Calculated properties

TiVO4 (Pmc21), (010) surface, 8.7 Å film by hybrid DFT (HSE06) -> ionization energy 7.09 eV
MgCaGe(001) (Pnma), 8.3 Å film by DFT (PBEsol) -> ionization energy 2.69 eV
AlGaSc2N4(010) (C2/m), 7.7 Å film by DFT (r2SCAN) -> ionization energy 4.00 eV
SnCd2GeP4(100) (I-4), 14.5 Å film by DFT (r2SCAN) -> ionization energy 5.11 eV
PtTeCl2, two-dimensional structure by DFT (r2SCAN) -> ionization energy 7.11 eV
NiAs-type BaO(11-20), 3.7 Å film by SCAN+rVV10 -> ionization energy 2.13 eV; vs experimental value: BaO (Fm-3m): ionisation energy 5 eV (photoemission threshold)
K2SCl4Br2(101) (I4/m), 11.3 Å film by hybrid DFT (HSE06) -> ionization energy 6.70 eV
GaIn3Se3S, two-dimensional structure by hybrid DFT (HSE06) (remark: doubtful) -> ionization energy 6.37 eV
Pb4SnS3Se2 (Cm), (010) surface, 8.4 Å film by hybrid DFT (HSE06) -> ionization energy 4.87 eV
MgS2C2O6F6 (R-3), two-dimensional structure, 2 layers by HSE06+D3 -> ionization energy 9.43 eV
Sn2PbSSe2(110) (I4/mmm), 5.9 Å film by DFT (LDA) -> ionization energy 4.35 eV
LiRbBr2(001) (P4/nmm), 9.6 Å film by HISS -> ionization energy 6.86 eV